We ran HISS on triclinic VTa$_{2}$Nb$_{2}$ (P$\bar{1}$) and found that its calculated E$_{gap}$ is 0.00 eV.

When tetragonal HfZr$_{2}$Ru$_{3}$ (P4/mmm) is calculated with MS1, the calculated E$_{gap}$ is 0.00 eV.

We ran HSE06+D3 on orthorhombic SiHF$_{3}$ (Cmc2$_{1}$) (external pressure of 4.5 GPa) and found that its calculated E$_{gap}$ is 10.19 eV.

We ran HSE06 hybrid DFT on rhombohedral Sr$_{2}$CoCu (R3m) and found that its calculated E$_{gap}$ is 0.00 eV.

We ran HSE06 hybrid DFT on ferroelectric LiTaO$_{3}$ (R3c) and found that its calculated E$_{gap}$ is 5.43 eV. Experimentally, it has a band gap of 4.7 eV.

We ran DFT (PBEsol) on hexagonal AuLaO$_{2}$ (P6$_{3}$/mmc) (remark: doubtful: the gap is so narrow that the bands may be crossed or inverted) and found that its calculated E$_{gap}$ is 0.09 eV.

When M-fergusonite LuNbO$_{4}$ (uniaxial strain ∥ [100]: +2.4%) is calculated with HSE06 hybrid DFT, the calculated E$_{gap}$ is 5.36 eV.

We ran DFT-LDA on monoclinic RbClF$_{2}$ (C2/m) and found that its calculated E$_{gap}$ is 3.36 eV.

When Ag2CuZn (P4mm) (on the lattice of Ir2CuZn) is calculated with HSE06 hybrid DFT, the calculated E$_{gap}$ is 0.00 eV.

When rhombohedral AgCu (R$\bar{3}$m) (in the unit cell of PtCu) is calculated with AM05, the calculated E$_{gap}$ is 0.00 eV.

When monoclinic YScAl$_{2}$N$_{4}$ (P2/m) is calculated with DD-RSH-CAM, the calculated E$_{gap}$ is 1.99 eV.

When cubic Mg$_{3}$GaN (Pm$\bar{3}$m) is calculated with WC, the calculated E$_{gap}$ is 0.00 eV.

We ran HSE06 hybrid DFT on orthorhombic Ag$_{2}$ScF$_{5}$ (Immm) and found that its calculated E$_{gap}$ is 3.49 eV.

When monoclinic ordered Ga$_{0.25}$In$_{0.75}$P$_{0.75}$Sb$_{0.25}$ (Cm) is calculated with optB88-vdW, the calculated E$_{gap}$ is 0.00 eV.

When tetragonal PbTiO$_{3}$ (P4mm) (uniaxial strain ∥ [100]: -1%) is calculated with HSE06 hybrid DFT, the calculated E$_{gap}$ is 3.06 eV.

When monoclinic LiAg$_{2}$NbSeS$_{3}$ (Cm) is calculated with HSE06 hybrid DFT, the calculated E$_{gap}$ is 2.34 eV.

We ran r2SCAN meta-GGA on InAl2N3 (I-4m2) (+1% biaxial strain in the (001) plane) and found that its calculated E$_{gap}$ is 2.21 eV.

We ran DFT (PBEsol) on monoclinic BaN$_{2}$ (C2/c) and found that its calculated E$_{gap}$ is 0.00 eV.

We ran evGW0@PBEsol on monoclinic HfZrSnS$_{6}$ (Cm) ((001)-plane biaxial strain: -1%) and found that its calculated E$_{gap}$ is 1.67 eV.

When Rb2ZrCl6 (R-3) is calculated with HSE06 hybrid DFT, the calculated E$_{gap}$ is 5.03 eV.

We ran HSE12s on orthorhombic V$_{2}$Zn$_{5}$In (C222) and found that its calculated E$_{gap}$ is 0.00 eV.

When trigonal Zr$_{2}$PdCu$_{3}$Al$_{2}$ (P3m1) is calculated with HSE06 hybrid DFT, the calculated E$_{gap}$ is 0.00 eV.

When trigonal Cd$_{6}$S$_{5}$Se (P3m1) is calculated with HSE06 hybrid DFT, the calculated E$_{gap}$ is 1.74 eV.

When MgAl2Se4 (R-3m) (on the lattice of MgAl2S4) is calculated with HSE06+D3(BJ), the calculated E$_{gap}$ is 2.11 eV.

When K2TaSCl5 (I4mm) is calculated with DD-RSH-CAM, the calculated E$_{gap}$ is 4.83 eV.

We ran LDA (VWN) on monoclinic ordered Cs$_{0.5}$Rb$_{0.5}$KAuBi (Pm) and found that its calculated E$_{gap}$ is 0.58 eV.

We ran PBEsol+SOC on Mo3TiC2Sn2 (P3m1) (on the lattice of Nb3TiC2Sn2) and found that its calculated E$_{gap}$ is 0.00 eV.

We ran HSE06 hybrid DFT on tetragonal Ba$_{5}$In (P4/mmm) ((100)-plane biaxial strain: +2.4%) and found that its calculated E$_{gap}$ is 0.00 eV.

When tetragonal KCl$_{2}$ (I4/mmm) is calculated with HLE16, the calculated E$_{gap}$ is 2.58 eV.

We ran HSE06 hybrid DFT on La2Zn2I (P-6m2) and found that its calculated E$_{gap}$ is 0.00 eV.

We ran PBEsol+DMFT on monoclinic ZrNbCN (P2$_{1}$/m) and found that its calculated E$_{gap}$ is 0.00 eV.

When KSnFI2 (P21/m) is calculated with HSE06+D3(BJ), the calculated E$_{gap}$ is 3.24 eV.